{"compound": "InSbO4", "space_group": "P2/c", "method": "DFT (r2SCAN)", "total magnetic moment per atom [μB per atom]": 0.00}
{"compound": "Zr2CuGe2", "space_group": "C2/m", "method": "DFT (r2SCAN)", "total magnetic moment per atom [μB per atom]": 0.00}
{"compound": "CrV2Te4", "space_group": "C2/m", "method": "DFT (r2SCAN)", "total magnetic moment per atom [μB per atom]": 1.14}
{"compound": "CaMgS2", "space_group": "R-3m", "method": "DFT (r2SCAN)", "total magnetic moment per atom [μB per atom]": 0.00}
{"compound": "LaCu3Se3", "space_group": "P-31m", "method": "hybrid DFT (HSE06)", "total magnetic moment per atom [μB per atom]": 0.00}
{"compound": "Ba3In2O5Te", "space_group": "P4/mmm", "method": "DFT (r2SCAN)", "total magnetic moment per atom [μB per atom]": 0.00}
{"compound": "TaNi4P2", "space_group": "P42/mnm", "method": "r²SCAN+rVV10", "total magnetic moment per atom [μB per atom]": 0.00}
{"compound": "Ba2CuSi2O7", "space_group": "P-421m", "method": "r²SCAN+U", "total magnetic moment per atom [μB per atom]": 0.00}
{"compound": "Sc4MgIn3", "space_group": "Pmma", "method": "r²SCAN+rVV10", "total magnetic moment per atom [μB per atom]": 0.00}
{"compound": "Sr3ZnAl4", "space_group": "P63mc", "method": "DFT (r2SCAN)", "total magnetic moment per atom [μB per atom]": 0.00}
{"compound": "Cr5Se6S2", "space_group": "C2/m", "method": "DFT (r2SCAN)", "total magnetic moment per atom [μB per atom]": 1.08}
{"compound": "MnAu2GeS4", "space_group": "I-4", "method": "DFT (r2SCAN)", "total magnetic moment per atom [μB per atom]": 0.00}
{"compound": "CuTaO3", "space_group": "C2/m", "method": "r²SCANh", "total magnetic moment per atom [μB per atom]": 0.00}
{"compound": "HgIn4P4S", "space_group": "Cm", "method": "r²SCAN+rVV10", "total magnetic moment per atom [μB per atom]": 0.00}
{"compound": "Pb3SnTe4", "space_group": "R-3m", "method": "r²SCAN+rVV10", "total magnetic moment per atom [μB per atom]": 0.00}
{"compound": "MgTi3", "space_group": "P63/mmc", "method": "DFT (r2SCAN)", "total magnetic moment per atom [μB per atom]": 0.00}
{"compound": "Sc3RuAg2", "space_group": "Cmmm", "method": "DFT (r2SCAN)", "total magnetic moment per atom [μB per atom]": 0.00}
{"compound": "Ag3Al4", "space_group": "R-3m", "method": "DFT (LDA)", "total magnetic moment per atom [μB per atom]": 0.00}
{"compound": "Cs2PdBi2", "space_group": "Cmcm", "method": "hybrid DFT (HSE06)", "total magnetic moment per atom [μB per atom]": 0.00}
{"compound": "ordered Bi2Te1.5Se1.5", "space_group": "R3m", "method": "r²SCAN+rVV10", "total magnetic moment per atom [μB per atom]": 0.00}
{"compound": "GeTe2", "space_group": "P21/c", "method": "r²SCAN+rVV10", "total magnetic moment per atom [μB per atom]": 0.00}
{"compound": "TiPt8", "space_group": "I4/mmm", "method": "DFT (r2SCAN)", "total magnetic moment per atom [μB per atom]": 0.00}
{"compound": "Pt2Sn", "space_group": "I4/mmm", "method": "DFT (r2SCAN)", "total magnetic moment per atom [μB per atom]": 0.00}
{"compound": "TmRuZn", "space_group": "Pnma", "method": "DFT (r2SCAN)", "remark": "4f moments left out", "total magnetic moment per atom [μB per atom]": 0.00}
{"compound": "Y2O2Te", "space_group": "I4/mmm", "method": "hybrid DFT (HSE06)", "total magnetic moment per atom [μB per atom]": 0.00}
{"compound": "SrSb3O6", "space_group": "R-3", "method": "DFT-PBEsol", "total magnetic moment per atom [μB per atom]": 0.00}
{"compound": "Dy2Pt2O7 pyrochlore", "method": "PBE0", "remark": "4f moments left out", "total magnetic moment per atom [μB per atom]": 0.00}
{"compound": "YCr(BO3)2", "space_group": "R-3", "method": "hybrid DFT (HSE06)", "remark": "the magnetic order is undecided", "total magnetic moment per atom [μB per atom]": 0.00}
{"compound": "InSbSe4", "space_group": "P2/m", "method": "vdW-DF3-opt2", "total magnetic moment per atom [μB per atom]": 0.00}
{"compound": "Zn2SnSiAs4", "space_group": "I-4", "method": "DFT (r2SCAN)", "total magnetic moment per atom [μB per atom]": 0.00}
{"compound": "Pt2InSb", "space_group": "P-6m2", "method": "r²SCAN+rVV10", "total magnetic moment per atom [μB per atom]": 0.00}
{"compound": "Zr2Be2Zn", "space_group": "P4/mbm", "method": "DFT (r2SCAN)", "total magnetic moment per atom [μB per atom]": 0.00}